Calculations on F on C's site in C (space group Fd-3m) (charge 0, spin 3/2, about C3v symmetry, nucleus: C with 4 C at 1.54 to 1.55 Å, 2.53 Å from the atom with the most spin, mean of 3 alike) with DFT-HSE06 (remark: a state with opposed spins is lower; not HSE06's ground state) yield an isotropic HFCC for ¹³C of 4.95 MHz, a dipolar part of the ¹³C hyperfine interaction, (A∥ − A_iso)/2 of -0.41 MHz, a local spin population from Voronoi analysis of 0.018 electrons, a s contribution to the site's PAW-sphere spin magnetisation of 0.002 electrons and a site-projected net spin of p character (PAW sphere) of 0.011 electrons.
Calculations on the complex formed by a C-on-Si antisite and interstitial H in 4H-SiC (space group P63mc) (4H polytype, charge 0, spin 1/2, on the hexagonal site of Si, about Cs symmetry, nucleus: C with 4 Si at 1.88 to 1.89 Å, 4.35 Å from the atom with the most spin, mean of 2 alike) with DD-PBE0 on HSE06 geometries yield an isotropic HFCC for ¹³C of 20.3 MHz, a dipolar part of the ¹³C hyperfine interaction, (A∥ − A_iso)/2 of 1.68 MHz and a local spin population from Voronoi analysis of 0.018 electrons.